Calculated properties

pilsenite (Bi4Te3) [R-3m], (11-20) facet, 8.9 Å film by PBE+D3 (remark: doubtful: it includes the strain energy of another functional's geometry) -> surface energy σ 0.60 J m-2